Within OFR2, Sr2PtCoSi2 (P-4m2) (biaxially strained by +0.8% in the (001) plane) is found to have a mean density of states in a window of roughly ±0.2 eV centred on E_F of 0.544 states/eV per atom, an elastic strain energy of 1.223 meV/atom and a mean in-plane stress σ_∥ (positive = tensile) of 0.779 GPa.
NbSn2S5Se (P3m1) was studied in rev-vdW-DF2, where its mean density of states in a window of roughly ±0.2 eV centred on E_F equals 0.278 states/eV per atom.
Within r2SCAN meta-GGA, Ba2PtNi3 (R-3m) is found to have a mean density of states in a window of roughly ±0.2 eV centred on E_F of 0.460 states/eV per atom.
Fe6PtNi2 (P-3m1) was studied in PBEsol+SOC, where its mean density of states in a window of roughly ±0.2 eV centred on E_F equals 1.026 states/eV per atom, its highest spin magnetic moment among all atomic sites equals 2.623 Bohr magnetons and its largest orbital moment magnitude on any atom equals 0.083 Bohr magnetons.
Pt4Cu3 (I4/mmm) was studied in HSE06 hybrid DFT, where its mean density of states in a window of roughly ±0.2 eV centred on E_F equals 0.527 states/eV per atom.
LiNbPt2 (P4/mmm) was studied in DFT (PBEsol), where its mean density of states in a window of roughly ±0.2 eV centred on E_F equals 0.587 states/eV per atom.
PdS2 (Pnnm) (biaxially strained by +1.2% in the (100) plane) was studied in HSE06 hybrid DFT, where its mean density of states in a window of roughly ±0.2 eV centred on E_F equals 0.367 states/eV per atom.
Sc2SiSe (R-3m) (fixed Sc2SiS cell) was studied in LAK, where its mean density of states in a window of roughly ±0.2 eV centred on E_F equals 0.190 states/eV per atom and its mean magnitude of the group velocity on the Fermi surface equals 5.829 10⁵ m/s.
Within r2SCAN meta-GGA, MnNbO3 (R-3c) is found to have a mean density of states in a window of roughly ±0.2 eV centred on E_F of 0.252 states/eV per atom, a spin polarization near E_F of -98.86 % and a highest spin magnetic moment among all atomic sites of 4.425 Bohr magnetons.
Within r2SCAN meta-GGA, Ca3Ga4Si2 (C2/m) (+2% strain along [100], no Poisson relaxation) is found to have a mean density of states in a window of roughly ±0.2 eV centred on E_F of 0.262 states/eV per atom, an elastic strain energy of 2.401 meV/atom and a σ (uniaxial, tension positive) of 1.862 GPa.
Within DFT-LDA, Pb2Cr3As2O2 (I-4m2) (-2% biaxial strain in the (001) plane) is found to have a mean density of states in a window of roughly ±0.2 eV centred on E_F of 0.676 states/eV per atom, a spin polarization near E_F of 35.09 % and a highest spin magnetic moment among all atomic sites of 2.969 Bohr magnetons.
Within DFT (PBEsol), Al4Fe2IrRh (P4/mmm) is found to have a mean density of states in a window of roughly ±0.2 eV centred on E_F of 0.734 states/eV per atom.